DFT results

a-InGaZnO4 model prepared by cooling at 270 K/ps, O atom (bonded to 1 In, 1 Ga and 2 Zn; 4.00 Å from the defect) at interstitial H (charge -1; as a hydroxyl; nearest metals Zn at 2.2 Å, Zn at 2.3 Å, In at 2.5 Å, In at 2.6 Å and In at 2.7 Å) / r2SCAN meta-GGA (remark: not checked against measurements; a learned potential made the glass; metals trap two of the electrons, and in HSE06 such forms are almost never as stable as charge +1; includes a lasting rearrangement of the glass; without the cell's charged background, about 0.2 eV higher per unit of positive charge; with the core hole its sign may differ) / initial-state O 1s binding-energy shift (relative to its element's mean in the defect-free film): -0.51 eV / initial-state O 1s binding-energy shift (relative to the same atom without the defect): -0.76 eV